Simulation summary

ZnCa2BN3 in I4/mmm / GGA-PBE (remark: doubtful: the cell and its end members may not have kept one structure) / Ca3BN3–Zn3BN3 mixing energy (P4/mmm endmembers as reference) 17.00 meV atom⁻¹